DFT results

- Tutton salt Rb2Mn(SO4)2·6H2O: r2SCAN+U shifted to the HSE06 gap direct optical absorption onset E_onset at 1 μm⁻¹ 7.35 eV, computed absorption onset energy minus bandgap 2.05 eV, direct optical absorption onset E_onset at 10 μm⁻¹ 8.84 eV, 589 nm absorption coefficient due to k-conserving transitions 0.00 per μm, ideal solar conversion efficiency of a 0.5 micron thick PV cell without phonon-assisted absorption 0.0 %
- C28H30N4O4 (P-1, triclinic): r2SCAN+rVV10 electron occupation of the 2p subshell per carbon atom 2.8, centre of gravity of the occupied C 2p states with respect to the top of the valence band -4.94 eV, electron occupation of the 1s subshell per hydrogen atom 0.7, centre of gravity of the occupied H 1s states with respect to the top of the valence band -5.46 eV, electron occupation of the 2p subshell per oxygen atom 4.6, centre of gravity of the occupied O 2p states with respect to the top of the valence band -4.08 eV
- Ta-Ru-Pt compound Ta3RuPt2 (Pmma, orthorhombic): r²SCAN spectral reflectance R(λ) at 450 nm 52 %, spectral reflectance R(λ) at 550 nm 58 %, spectral reflectance R(λ) at 633 nm 60 %, spectral reflectance R(λ) at 650 nm 60 %
- Ti6In2N (P4/mmm): r²SCAN computed VBM–CBM gap 0.00 eV
- Nb-Mo-Co compound Nb5Mo4Co (P4/mmm, tetragonal): r²SCAN Nb-4d N(E_F) per eV per Nb atom 0.52, Mo-4d N(E_F) per eV per Mo atom 0.63, Co-3d N(E_F) per eV per Co atom 0.42
- Sr2PbBiP (strontium lead bismuth phosphide) (P21/m, monoclinic): HSE06 computed direct gap E_g^dir 0.84 eV, bandgap calculated with spin–orbit coupling (SOC) 0.25 eV, computed smallest direct gap including spin–orbit coupling (SOC) 0.39 eV
- Hf-Pt-Zn compound HfPt2Zn (Fm-3m, cubic): r²SCAN nearest-neighbour Hf–Pt distance 2.77 Å, nearest-neighbour Pt–Zn distance 2.77 Å
- Cr2Ni9Sb (chromium nickel antimonide) (P4/mmm, tetragonal): r²SCAN electron occupation of the 5p subshell per antimony atom 3.6, centroid of the occupied Sb 5p PDOS (E_F = 0) -5.48 eV
- MgV4S8 (magnesium vanadium sulfide) (P-1, triclinic): r²SCAN C11 159 GPa, C12 38.7 GPa, C13 24.8 GPa, C22 158 GPa, C23 25.3 GPa, C33 74.0 GPa
- Cu6Hg3As4S12 (R3): r²SCAN average atomic basin volume of copper from Bader analysis 13.7 Å^3, average atomic basin volume of mercury from Bader analysis 23.8 Å^3, average atomic basin volume of arsenic from Bader analysis 20.7 Å^3, average atomic basin volume of sulfur from Bader analysis 22.9 Å^3
- Mg4In3Sn (Pmma): r²SCAN CIELAB lightness 91, CIE a* 1, CIELAB b* -3, C* 3
- Cu2GeHgS3Se (Cm, monoclinic): r²SCAN electron occupation of the 4p subshell per germanium atom 2.2, electron occupation of the 4p subshell per selenium atom 4.7, centre of gravity of the occupied Se 4p states with respect to the top of the valence band -3.61 eV, electron occupation of the 3p subshell per sulfur atom 4.8, centre of gravity of the occupied S 3p states with respect to the top of the valence band -4.15 eV
- BaZnCrF7 (P21/c): r2SCAN+U density-of-states mass of conduction electrons 9.7 m_0, CB effective density of states at room temperature 7.6e+20 per cm³, gap to the next-higher conduction band in the same spin channel 0.00 eV, separation between the spin-up and spin-down conduction band minima 0.87 eV, effective hole mass for density of states calculations 16 m_0, effective density of states in the valence band at room temperature 1.6e+21 per cm³
- TlSmW2O8 (thallium samarium tungsten oxide) (C2/c, monoclinic): r2SCAN shifted to the HSE06 gap long-wavelength refractive index 2.21, electronic dielectric constant 4.89, real part of the complex refractive index at 589 nm 2.28, optical birefringence (λ → ∞) 0.063, 589 nm birefringence 0.068, Abbe number (ν_d) 25
- V4CuAuC2 (vanadium copper gold carbide) (P-6m2, hexagonal): r²SCAN formation energy per atom -0.35 eV per atom
- lutetium thiophosphate (LuPS4) (P21/c, monoclinic): r2SCAN+rVV10 conduction-band effective mass 1.00 m_0